Simulation summary

HISS predicts that Si2H8NO2P (No. 14) has a computed band gap of 4.86 eV.

PBEsol+DMFT gives Cu3CoSc4 (No. 123) (-3.6% equibiaxial strain in (001)) a computed band gap of 0.00 eV.

r2SCAN predicts that Nb16CrTi (No. 12) has a computed band gap of 0.00 eV.

GW (G₀W₀@r2SCAN) predicts that AuK4I2Cl (No. 74) has a computed band gap of 5.41 eV.

PBEsol predicts that HgSrBaP2 (No. 36) has a computed band gap of 0.40 eV.

GW (G₀W₀@r2SCAN) gives InAl4N2P3 (R3m) (+1% biaxial strain in the (0001) plane) a computed band gap of 0.98 eV.

evGW0@r2SCAN predicts that MgSiN2 (Cm) (on the lattice of MgGeN2) has a computed band gap of 4.04 eV. Experimentally, unstrained MgSiN2 (Pna21) has a band gap of 5.6 eV (X-ray emission and absorption).

r2SCAN gives SiSe2 (No. 15) a computed band gap of 1.14 eV. Experimentally, SiSe2 (phase not stated) has a band gap of 2.4 eV.